DFT results

one Ni atom on suspended single-layer 1H-WSe$_2$ with a vacancy cluster of one W plus its six nearest-neighbour Se atoms
functional: RPBE on r2SCAN+rVV10 geometries
remark: the same calculation in r2SCAN+rVV10 missed its lab check; the empty opening is metastable
depth of the deepest binding site below the free-atom energy (positive if bound): 4.46 eV
relative energy of the deepest site (zero: adatom on pristine sheet): -2.45 eV

cubic Cu (copper) [Fm$\bar{3}$m], substitutional Mo-P pair (both on Cu sites), 108-site supercell, pair separation 2.43 Å, lattice-site separation 2.53 Å, 4 common host neighbors
functional: RPBE on rescaled r2SCAN geometries
remark: the same calculation in r2SCAN missed its lab check on indium's pairs in Cu and Ag
pair binding energy (positive when binding is favorable): 0.466 eV

cubic Al (aluminum) [Fm$\bar{3}$m], defect pair formed by two off-centre F-on-Al substitutionals, 108-site supercell, 2.27 Å apart, on lattice sites 2.82 Å apart, sharing no host neighbours, each F beside 2 Al
functional: PBEsol on rescaled r2SCAN geometries
remark: the same calculation in r2SCAN missed its lab check on indium's pairs in Cu and Ag; takes r2SCAN's k-mesh correction, which is too large for this functional; may include binding to the vacancy beside F; the interaction reaches far, so further shells and periodic images may matter
pair binding energy (positive when binding is favorable): 0.946 eV

single Na atom on suspended single-layer 1H-NbS$_2$ with one V_S in the top face
functional: rev-vdW-DF2
remark: the same calculation in r2SCAN+rVV10 missed its lab check; a site away from the opening is lower
depth of the deepest binding site below the free-atom energy (positive if bound): 2.76 eV
energy at the most stable site relative to bulk Na: -1.74 eV
relative energy of the deepest site (zero: adatom on pristine sheet): 0.43 eV

lone Sb atom on a substrate-free pristine GaS single layer
functional: r2SCAN+rVV10
remark: this method missed its lab check
depth of the deepest binding site below the free-atom energy (positive if bound): 0.18 eV
energy at the penetration transition state, referenced to the free atom: 2.60 eV
energy at the most stable site relative to bulk Sb: 2.61 eV
energy relative to bulk Sb at the transition state for passing through: 5.39 eV

single zinc adatom on suspended monolayer NbS$_2$ (1H polytype) without defects
functional: RPBE on rev-vdW-DF2 geometries
remark: the same calculation in r2SCAN+rVV10 missed its lab check
depth of the deepest binding site below the free-atom energy (positive if bound): 0.62 eV
energy at the penetration transition state, referenced to the free atom: 2.65 eV

Ag single atom + V_Se(top) + V_Se(bottom), nearest pair, in free-standing 1T-HfSe$_2$ monolayer
functional: RPBE on r2SCAN+rVV10 geometries
remark: the same calculation in r2SCAN+rVV10 missed its lab check; the empty opening is metastable
depth of the deepest binding site below the free-atom energy (positive if bound): 2.27 eV
energy at the penetration transition state, referenced to the free atom: -1.02 eV
relative energy of the deepest site (zero: adatom on pristine sheet): -1.53 eV
energy change from an adatom on the pristine sheet to the transition state for crossing the sheet: -0.28 eV

isolated Ru adatom on free-standing graphene containing a Stone-Wales defect
functional: HSE06+rVV10 on r2SCAN+rVV10 geometries
remark: the same calculation in r2SCAN+rVV10 missed its lab check
depth of the deepest binding site below the free-atom energy (positive if bound): 1.72 eV
energy at the penetration transition state, referenced to the free atom: 1.40 eV
relative energy of the deepest site (zero: adatom on pristine sheet): -0.36 eV
energy change from an adatom on the pristine sheet to the transition state for crossing the sheet: 2.76 eV

one Sn atom on free-standing pristine monolayer 1H-MoSe2
functional: HSE06+rVV10 on r2SCAN+rVV10 geometries
remark: the same calculation in r2SCAN+rVV10 missed its lab check
depth of the deepest binding site below the free-atom energy (positive if bound): 1.11 eV
energy at the penetration transition state, referenced to the free atom: 2.59 eV

one Sb atom on substrate-free graphene with a V$_6$ hole (one C6 ring removed) and one F attached to each of its 6 rim atoms
functional: rev-vdW-DF2 on r2SCAN+rVV10 geometries
remark: the same calculation in r2SCAN+rVV10 missed its lab check; a lower state that displaces an atom of the sheet isn't counted; a site away from the opening is lower
depth of the deepest binding site below the free-atom energy (positive if bound): 0.12 eV
relative energy of the deepest site (zero: adatom on pristine sheet): 0.06 eV

one Mg atom on free-standing pristine monolayer 1T-PtSe2
functional: RPBE on r2SCAN+rVV10 geometries
remark: the same calculation in r2SCAN+rVV10 missed its lab check; may not be converged
depth of the deepest binding site below the free-atom energy (positive if bound): 1.33 eV
energy at the penetration transition state, referenced to the free atom: 0.68 eV

single Na adatom on free-standing pristine graphene under 6% biaxial tensile strain
functional: HSE06+rVV10 on r2SCAN+rVV10 geometries
remark: the same calculation in r2SCAN+rVV10 missed its lab check
depth of the deepest binding site below the free-atom energy (positive if bound): 1.36 eV
energy at the penetration transition state, referenced to the free atom: 9.67 eV

single manganese adatom on suspended monolayer WSe$_2$ (1H polytype) without defects
functional: rev-vdW-DF2 on r2SCAN+rVV10 geometries
remark: the same calculation in r2SCAN+rVV10 missed its lab check
depth of the deepest binding site below the free-atom energy (positive if bound): 0.36 eV
energy at the penetration transition state, referenced to the free atom: 0.20 eV

one Cs atom on free-standing monolayer h-BN with a four-atom hole (one B and its three neighbours)
functional: RPBE on r2SCAN+rVV10 geometries
remark: the same calculation in r2SCAN+rVV10 missed its lab check
depth of the deepest binding site below the free-atom energy (positive if bound): 0.49 eV
energy at the penetration transition state, referenced to the free atom: 6.84 eV
relative energy of the deepest site (zero: adatom on pristine sheet): -0.58 eV
energy change from an adatom on the pristine sheet to the transition state for crossing the sheet: 6.75 eV

single zinc adatom on suspended monolayer MoTe$_2$ (1H polytype) without defects
functional: HSE06+rVV10 on r2SCAN+rVV10 geometries
remark: the same calculation in r2SCAN+rVV10 missed its lab check
depth of the deepest binding site below the free-atom energy (positive if bound): 0.25 eV
energy at the penetration transition state, referenced to the free atom: 1.60 eV

one Al atom on suspended single-layer 1H-WS$_2$ with a vacancy cluster of one W plus its six nearest-neighbour S atoms
functional: r2SCAN+rVV10
remark: this method missed its lab check; the empty opening is metastable
depth of the deepest binding site below the free-atom energy (positive if bound): 7.26 eV
energy at the most stable site relative to bulk Al: -3.53 eV
relative energy of the deepest site (zero: adatom on pristine sheet): -6.18 eV